HSE06 predicts that substitutional fluorine on the oxygen site complexed with substitutional titanium on the magnesium site (F$_{O}$–Ti$_{Mg}$) in MgO (lowest-energy configuration for each charge state) (remark: the pair may not be bound; the supercell may bias an open shell's anisotropy; not checked against measurements) has a P$_{min}$ (q = +2, E$_F$ at VBM), lowest principal value of the elastic dipole tensor P$_{ij}$ (P > 0 for expansion) of 5.2 eV, an intermediate principal component of the defect elastic dipole in charge state +2, Fermi energy at the valence-band maximum, positive for a defect that expands the host of 6.7 eV and a maximum principal elastic dipole, charge +2, E$_F$ − E$_{VBM}$ = 0 (positive for expansion) of 7.1 eV.

PBEsol ΔSCF on r2SCAN+rVV10 geometries predicts that a surface Ta atom (bonded to 10 Ta, and to Al of the adsorbate; level with the adsorbate-free surface's top heavy atom) beside the adsorbed product of the step AlCl3 → AlCl2* + Cl* on bare Ta(110) (coverage 0.81 per nm²) (remark: its lab check passed, but had no case like this; the product may have lower forms) has a binding energy of the Ta 4f7/2 photoemission line (zero at the Fermi level, calibrated using one measured line) of 21.72 eV and a XPS chemical shift of Ta 4f7/2 from the substrate component of 0.15 eV.

LAK on r2SCAN geometries gives an In atom (neighbours O at 2.05, 2.18, 2.19, 2.24 and 2.56 Å; H at 1.79 Å; nearest metal Zn at 3.02 Å; 1.79 Å from the defect) at an O vacancy holding two H (charge 0; as two H on metals; the missing O was bonded to 4 In; nearest metals In at 1.9 Å, In at 2.1 Å, In at 2.4 Å, In at 2.6 Å and In at 3.4 Å) in a-In-Zn-O (cation ratio In:Zn = 2:1) (remark: such values missed their lab check, which had only other elements; a learned potential made the glass) a quadrupole coupling constant C_Q of ¹¹⁵In of -352 MHz and an electric-field-gradient (EFG) asymmetry η of 0.58.

HSE06 predicts that Cr on Hf's site in HfZrO4 in Pc (polar orthorhombic phase, Hf and Zr in alternate (001) planes, charge 0, spin 1, about C1 symmetry, nucleus: Zr with 7 O at 2.04 to 2.33 Å, 3.34 Å from the atom with the most spin) has a local spin population from Voronoi analysis of 0.004 electrons, a s-orbital spin population in the atom's PAW sphere of 0.002 electrons and a N$_d$↑ − N$_d$↓ in the atom's PAW sphere of 0.002 electrons.

r2SCAN-D4/SMD//B3LYP-D4 predicts that aqueous Ge–Ge bond scission in the Ge model cluster Ge(GeH$_3$)(OH)$_2$–GeH$_3$ by HF (2 more waters included explicitly, 1 mol dm⁻³ etchant, proceeds directly with no adduct) (remark: this method missed its lab check; in ωB97M-V/SMD it lies below a neighboring minimum, so is no barrier from that side) has a ΔG of TS2 vs. separated reactants (H transfer, 25 °C) of 108.9 kJ mol⁻¹.

r2SCAN with a full core hole predicts that an O atom (neighbours Zn at 1.99 Å (which has 4 O), Zn at 2.05 Å (4 O), Zn at 2.06 Å (4 O), In at 2.26 Å (5 O)) in a-In-Zn-O (cation ratio In:Zn = 1:1) (melt-quench model no. 6, without defects, 1 eV smearing, energy calibration from the experimental ZnO peak position) (remark: not checked against measurements; a learned potential made the glass) has an O K-edge XANES peak height (absolute cross section, peak 1 of 3) of 1.14 Mb, a σ$_{abs}$ at O K-edge peak 2 of 3 of 0.76 Mb and an O K-edge XAS peak height (absolute cross section, 3rd of 3 peaks) of 0.59 Mb.

HSE06 predicts that an O vacancy with added H and F near the interface of Al2O3 on GaN(0001) (0.8 Å into the amorphous Al2O3 from interface 1, the Ga face, (0001), of GaN against Al2O3) (remark: one site in one model) has a total spin magnetisation in charge state +2 of 0.00 Bohr magnetons.

PW6B95-D3(BJ)//ωB97X-D3(BJ) gives the homogeneous gas reaction in which W(CH$_3$)$_6$ and Zn(C$_2$H$_5$)$_2$ swap ligands to yield W(C$_2$H$_5$)(CH$_3$)$_5$ and Zn(C$_2$H$_5$)(CH$_3$) (remark: not checked against measurements) a 298 K enthalpy of the transition structure for elementary step 2 of 2 on the singlet PES relative to infinitely separated reactants of 1.3 kJ mol⁻¹.

PBEsol on rescaled r2SCAN geometries gives an additional Cl atom in a-TiN (one supercell, lowest-energy site, Ti at 2.34, 2.59, 2.66, 2.74 and 2.75 Å, without ZPE) (remark: not checked against measurements; the glass itself settled at a site, which makes this unsure; a site's energy may be too low, if the glass itself settled; a most stable site has a host atom moved to another place, and a lower one may have been missed; a learned potential made the glass) a solution energy per atom at the energetically most favourable site, relative to Cl$_2$(g) of -2.21 eV.

r2SCAN with HSE06 band edges + a polaron self-interaction correction predicts that substitutional barium on the aluminum site (Ba$_{Al}$) in ordered In$_{0.25}$Al$_{0.75}$P in P-43m (ordered phase of the alloy) (remark: the host's gap may be too narrow; this method missed its lab check) has an acceptor ionization energy (0/−) of 1.08 eV and a (0/−) defect level below the bottom of the conduction band of 1.32 eV.

PBEsol on HSE06 geometries predicts that Al on La's site next to interstitial H in hexagonal La2O3 in P-3m1 (charge 0, spin 1/2, about C1 symmetry, nucleus: La with 7 O at 2.33 to 2.75 Å, 3.86 Å from the atom with the most spin) (remark: this charge is never the stable one; the cell is far too small for this state; the isotropic part lacks core polarization) has an isotropic hyperfine constant a$_{iso}$ of ¹³⁹La of 24.7 MHz and an anisotropic ¹³⁹La hyperfine coupling constant b (A∥ = a + 2b) of -0.34 MHz.

ωB97M-V/C-PCM//B3LYP-D4 predicts that In–P oxidation by Br$_2$(aq) in InP modeled as the In(OH)$_2$(H$_2$O)-PH$_2$ cluster (3 extra explicit H2O, [etchant] = 1 M, multistep oxidation pathway) (remark: this method missed its lab check; rough, as its top isn't a saddle; the metal has fewer neighbors than in many solids, so may react far more easily than its film; the metal may hold too few waters; ωB97M-V's barriers on metals are below measured ones) has an effective activation Gibbs energy at 25 °C (maximum rise above the lowest preceding minimum, reactants included) of 13.4 kJ mol⁻¹ and a common logarithm of the transition-state theory (TST) rate per bond per second in 1 molar etchant at 25 °C of 10.4.